Calculated properties

crystal	symmetry	method	⟨d_NN⟩ (Sb site, 4-fold coordination) [Å]
Ga2NSb	Pm	DFT (PBEsol)	2.826
Ga3Sb2N	Cc	DFT (PBEsol)	2.646
In2GaAl2Sb5	Cm	DFT (PBEsol)	2.727
In5AlSb4As2	Cm	DFT (PBEsol)	2.783
B4N3Sb	Cm	r2SCAN meta-GGA	2.438
SbAlPAs	Cc	DFT (PBEsol)	2.718
Sb3AlPAs3	Pm	DFT (PBEsol)	2.772
In3Ga2AlSb6	Cm	DFT (PBE)	2.784